Calculated properties

At the PBEsol on HSE06 bands + SOC level, In2GaP3 (indium gallium phosphide) in I-4m2 (under 8 GPa) shows an orientation-averaged mobility of holes at 300 K of 369.5 cm2/V·s, a hole mobility in the ab plane at 300 K of 378.7 cm2/V·s and a 300 K hole mobility along the crystallographic c axis of 351.1 cm2/V·s.
At the PBEsol on HSE06 bands + SOC level, NaYSe2 (sodium yttrium selenide) in P-3m1 shows an orientation-averaged mobility of holes at 300 K of 32.49 cm2/V·s, a hole mobility in the ab plane at 300 K of 45.15 cm2/V·s and a 300 K hole mobility along the crystallographic c axis of 7.174 cm2/V·s.
According to PBEsol on HSE06 bands + SOC, TiSiC2 in R3m (at 3 GPa) has an orientation-averaged mobility of holes at 300 K of 53.61 cm2/V·s, a hole mobility in the ab plane at 300 K of 36.13 cm2/V·s and a 300 K hole mobility along the crystallographic c axis of 88.57 cm2/V·s.
At the PBEsol on HSE06 bands + SOC level, NbRuSb half-Heusler (-3.6% equibiaxial strain in (001)) shows an orientation-averaged mobility of holes at 300 K of 114.8 cm2/V·s, a μp (∥ strained plane, avg., 300 K) of 86.52 cm2/V·s and a hole mobility μh normal to the plane of strain at 300 K of 171.4 cm2/V·s.
According to PBEsol on HSE06 bands + SOC, BTe in P-3m1 (remark: doubtful) has an orientation-averaged mobility of holes at 300 K of 896.0 cm2/V·s and a hole mobility in the ab plane at 300 K of 1313 cm2/V·s.
According to PBEsol on HSE06 bands + SOC, intermetallic HfAuAl in F-43m (-0.5% equibiaxial strain in (001)) (remark: doubtful) has an orientation-averaged mobility of holes at 300 K of 41.51 cm2/V·s, a μp (∥ strained plane, avg., 300 K) of 43.09 cm2/V·s and a hole mobility μh normal to the plane of strain at 300 K of 38.34 cm2/V·s.
According to PBEsol on HSE06 bands + SOC, FeSi-type OsSi in P213 has an orientation-averaged mobility of holes at 300 K of 107.5 cm2/V·s.
At the PBEsol on HSE06 bands + SOC level, half-Heusler TiPtGe (+1.5% equibiaxial strain in (110)) shows an orientation-averaged mobility of holes at 300 K of 105.5 cm2/V·s, a μp (∥ strained plane, avg., 300 K) of 71.32 cm2/V·s and a hole mobility μh normal to the plane of strain at 300 K of 173.9 cm2/V·s.